Calculated properties

Q: What does DFT (r2SCAN) give for palladium boride (Pd5B2) (space group C2/c)?
A: The phonon-limited resistivity at 300 K along the best direction in r2SCAN is 17.51 μΩ cm.

Task: estimate the DFT (r2SCAN) result for SrSi2 (strontium disilicide) (space group P63/mmc).
Answer: phonon-limited resistivity at 300 K along the best direction in r2SCAN 22.47 μΩ cm, ratio of the highest to the lowest resistivity by direction in r2SCAN 1.31, phonon-limited resistivity at 77 K by Ziman's formula in r2SCAN 3.21 μΩ cm, rise of the phonon-limited resistivity with temperature at 300 K in r2SCAN 0.390 % per K, Drude lifetime of the electrons at 300 K in r2SCAN 10.7 fs and plasma energy in r2SCAN 4.33 eV

Task: estimate the DFT (r2SCAN) result for intermetallic Dy2RhAg (space group Fm-3m).
Answer: phonon-limited resistivity at 300 K along the best direction in r2SCAN 14.99 μΩ cm, ratio of the highest to the lowest resistivity by direction in r2SCAN 1.00, phonon-limited resistivity at 77 K by Ziman's formula in r2SCAN 3.24 μΩ cm, rise of the phonon-limited resistivity with temperature at 300 K in r2SCAN 0.342 % per K, Drude lifetime of the electrons at 300 K in r2SCAN 10.6 fs and plasma energy in r2SCAN 5.54 eV

Q: What does DFT (r2SCAN) give for titanium vanadium osmium boride (TiVOs6B16) (space group R3m)?
A: The phonon-limited resistivity at 300 K along the best direction in r2SCAN is 38.39 μΩ cm.

Task: estimate the DFT (r2SCAN) result for scandium oxide (Sc4O5) (space group I4/m).
Answer: phonon-limited resistivity at 300 K along the best direction in r2SCAN 21.26 μΩ cm, ratio of the highest to the lowest resistivity by direction in r2SCAN 1.77, phonon-limited resistivity at 77 K by Ziman's formula in r2SCAN 1.43 μΩ cm, rise of the phonon-limited resistivity with temperature at 300 K in r2SCAN 0.460 % per K, Drude lifetime of the electrons at 300 K in r2SCAN 9.1 fs and plasma energy in r2SCAN 4.23 eV

Q: What does DFT (r2SCAN) give for lanthanum platinum boride (LaPt3B) (space group P4mm)?
A: The phonon-limited resistivity at 300 K along the best direction in r2SCAN is 8.50 μΩ cm, the ratio of the highest to the lowest resistivity by direction in r2SCAN is 1.02, the phonon-limited resistivity at 77 K by Ziman's formula in r2SCAN is 1.46 μΩ cm, the rise of the phonon-limited resistivity with temperature at 300 K in r2SCAN is 0.381 % per K, the Drude lifetime of the electrons at 300 K is 44.1 fs and the plasma energy in r2SCAN is 3.60 eV.

Q: What does DFT (r2SCAN) give for nickel palladium gallium telluride (NiPd2GaTe2) (space group P63/mmc)?
A: The phonon-limited resistivity at 300 K along the best direction in r2SCAN is 22.72 μΩ cm, the ratio of the highest to the lowest resistivity by direction in r2SCAN is 6.88, the phonon-limited resistivity at 77 K by Ziman's formula in r2SCAN is 6.18 μΩ cm, the rise of the phonon-limited resistivity with temperature at 300 K in r2SCAN is 0.349 % per K, the Drude lifetime of the electrons at 300 K in r2SCAN is 9.3 fs and the plasma energy in r2SCAN is 4.07 eV.

Task: estimate the DFT (r2SCAN) result for intermetallic Ni3PtZn4 (space group I4/mmm).
Answer: phonon-limited resistivity at 300 K along the best direction in r2SCAN 2.85 μΩ cm, ratio of the highest to the lowest resistivity by direction in r2SCAN 1.96, phonon-limited resistivity at 77 K by Ziman's formula in r2SCAN 0.72 μΩ cm, rise of the phonon-limited resistivity with temperature at 300 K in r2SCAN 0.356 % per K, Drude lifetime of the electrons at 300 K 28.8 fs and plasma energy in r2SCAN 6.33 eV

Task: estimate the DFT (r2SCAN) result for vanadium beryllium silicide (V2Be3Si) (space group P63/mmc).
Answer: phonon-limited resistivity at 300 K along the best direction in r2SCAN 10.08 μΩ cm, ratio of the highest to the lowest resistivity by direction in r2SCAN 1.92, phonon-limited resistivity at 77 K by Ziman's formula in r2SCAN 0.62 μΩ cm, rise of the phonon-limited resistivity with temperature at 300 K 0.467 % per K, Drude lifetime of the electrons at 300 K in r2SCAN 31.3 fs and plasma energy in r2SCAN 3.25 eV

Q: What does DFT (r2SCAN) give for intermetallic K3Ag2 (space group C2/c)?
A: The phonon-limited resistivity at 300 K along the best direction in r2SCAN is 30.88 μΩ cm.

Q: What does DFT (r2SCAN) give for intermetallic YCuSn (space group P63mc)?
A: The phonon-limited resistivity at 300 K along the best direction in r2SCAN is 19.52 μΩ cm, the ratio of the highest to the lowest resistivity by direction in r2SCAN is 3.10, the phonon-limited resistivity at 77 K by Ziman's formula in r2SCAN is 4.23 μΩ cm, the rise of the phonon-limited resistivity with temperature at 300 K in r2SCAN is 0.356 % per K, the Drude lifetime of the electrons at 300 K in r2SCAN is 52.0 fs and the plasma energy in r2SCAN is 1.93 eV.

Task: estimate the DFT (r2SCAN) result for intermetallic MgNi (space group P4/mmm).
Answer: phonon-limited resistivity at 300 K along the best direction in r2SCAN 3.07 μΩ cm, ratio of the highest to the lowest resistivity by direction in r2SCAN 1.72, phonon-limited resistivity at 77 K by Ziman's formula in r2SCAN 0.72 μΩ cm, rise of the phonon-limited resistivity with temperature at 300 K in r2SCAN 0.362 % per K, Drude lifetime of the electrons at 300 K in r2SCAN 33.9 fs and plasma energy in r2SCAN 5.82 eV

Task: estimate the DFT (r2SCAN) result for hafnium aluminum carbide (Hf4AlC2) (space group Cmcm).
Answer: phonon-limited resistivity at 300 K along the best direction in r2SCAN 20.32 μΩ cm

Q: What does DFT (r2SCAN) give for Zr4B6S (space group P-6m2)?
A: The phonon-limited resistivity at 300 K along the best direction in r2SCAN is 8.58 μΩ cm, the ratio of the highest to the lowest resistivity by direction in r2SCAN is 1.74, the phonon-limited resistivity at 77 K by Ziman's formula in r2SCAN is 0.59 μΩ cm, the rise of the phonon-limited resistivity with temperature at 300 K in r2SCAN is 0.478 % per K, the Drude lifetime of the electrons at 300 K in r2SCAN is 39.8 fs and the plasma energy in r2SCAN is 3.51 eV.

Q: What does DFT (r2SCAN) give for Mg3B2O2 (space group R-3m)?
A: The phonon-limited resistivity at 300 K along the best direction in r2SCAN is 30.61 μΩ cm, the ratio of the highest to the lowest resistivity by direction in r2SCAN is 73.06, the phonon-limited resistivity at 77 K by Ziman's formula in r2SCAN is 0.89 μΩ cm, the rise of the phonon-limited resistivity with temperature at 300 K in r2SCAN is 0.645 % per K, the Drude lifetime of the electrons at 300 K in r2SCAN is 15.5 fs and the plasma energy in r2SCAN is 2.63 eV.

Q: What does DFT (r2SCAN) give for scandium titanium niobium boride (ScTiNbB6) (space group P6mm)?
A: The phonon-limited resistivity at 300 K along the best direction in r2SCAN is 9.57 μΩ cm.

Task: estimate the DFT (r2SCAN) result for Zr3B4S (space group R-3m).
Answer: phonon-limited resistivity at 300 K along the best direction in r2SCAN 10.28 μΩ cm

Q: What does DFT (r2SCAN) give for ScSe (scandium monoselenide) (space group P63/mmc)?
A: The phonon-limited resistivity at 300 K along the best direction in r2SCAN is 23.27 μΩ cm, the ratio of the highest to the lowest resistivity by direction in r2SCAN is 1.94, the phonon-limited resistivity at 77 K by Ziman's formula is 4.77 μΩ cm, the rise of the phonon-limited resistivity with temperature at 300 K in r2SCAN is 0.369 % per K, the Drude lifetime of the electrons at 300 K in r2SCAN is 11.1 fs and the plasma energy in r2SCAN is 3.59 eV.

Task: estimate the DFT (r2SCAN) result for scandium hafnium nitride (ScHfN2) (space group P4/mmm).
Answer: phonon-limited resistivity at 300 K along the best direction in r2SCAN 9.57 μΩ cm, ratio of the highest to the lowest resistivity by direction in r2SCAN 1.07, phonon-limited resistivity at 77 K by Ziman's formula in r2SCAN 0.77 μΩ cm, rise of the phonon-limited resistivity with temperature at 300 K in r2SCAN 0.472 % per K, Drude lifetime of the electrons at 300 K in r2SCAN 10.3 fs and plasma energy in r2SCAN 6.89 eV

Q: What does DFT (r2SCAN) give for cesium yttrium bismuth telluride (CsY4BiTe4) (space group R-3m)?
A: The phonon-limited resistivity at 300 K along the best direction in r2SCAN is 43.25 μΩ cm, the ratio of the highest to the lowest resistivity by direction in r2SCAN is 20.72, the phonon-limited resistivity at 77 K by Ziman's formula in r2SCAN is 12.68 μΩ cm, the rise of the phonon-limited resistivity with temperature at 300 K in r2SCAN is 0.346 % per K, the Drude lifetime of the electrons at 300 K in r2SCAN is 9.0 fs and the plasma energy in r2SCAN is 2.94 eV.

Q: What does DFT (r2SCAN) give for Zr2InN MAX phase?
A: The phonon-limited resistivity at 300 K along the best direction in r2SCAN is 30.50 μΩ cm, the ratio of the highest to the lowest resistivity by direction in r2SCAN is 1.10, the phonon-limited resistivity at 77 K by Ziman's formula in r2SCAN is 4.01 μΩ cm, the rise of the phonon-limited resistivity with temperature at 300 K in r2SCAN is 0.395 % per K, the Drude lifetime of the electrons at 300 K in r2SCAN is 11.1 fs and the plasma energy in r2SCAN is 3.74 eV.

Task: estimate the DFT (r2SCAN) result for calcium beryllium silicide (CaBeSi) (space group P63/mmc).
Answer: phonon-limited resistivity at 300 K along the best direction in r2SCAN 53.10 μΩ cm, ratio of the highest to the lowest resistivity by direction in r2SCAN 2.80, phonon-limited resistivity at 77 K by Ziman's formula in r2SCAN 6.19 μΩ cm, rise of the phonon-limited resistivity with temperature at 300 K in r2SCAN 0.422 % per K, Drude lifetime of the electrons at 300 K in r2SCAN 19.9 fs and plasma energy in r2SCAN 1.91 eV

Task: estimate the DFT (r2SCAN) result for tantalum tungsten nitride (Ta3WN4) (space group P-6m2).
Answer: phonon-limited resistivity at 300 K along the best direction in r2SCAN 27.71 μΩ cm, ratio of the highest to the lowest resistivity by direction in r2SCAN 1.06, phonon-limited resistivity at 77 K by Ziman's formula in r2SCAN 2.35 μΩ cm, rise of the phonon-limited resistivity with temperature at 300 K in r2SCAN 0.453 % per K, Drude lifetime of the electrons at 300 K in r2SCAN 9.1 fs and plasma energy in r2SCAN 4.36 eV

Task: estimate the DFT (r2SCAN) result for scandium zirconium nitride (ScZr3N4) (space group Pm-3m).
Answer: phonon-limited resistivity at 300 K along the best direction in r2SCAN 12.72 μΩ cm, ratio of the highest to the lowest resistivity by direction in r2SCAN 1.00, phonon-limited resistivity at 77 K by Ziman's formula in r2SCAN 0.96 μΩ cm, rise of the phonon-limited resistivity with temperature at 300 K in r2SCAN 0.446 % per K, Drude lifetime of the electrons at 300 K in r2SCAN 6.5 fs and plasma energy in r2SCAN 7.72 eV